formula	symmetry	functional	net magnetic moment [μB/atom]
TlAgUTe3	Cmcm	r²SCAN+rVV10	0.0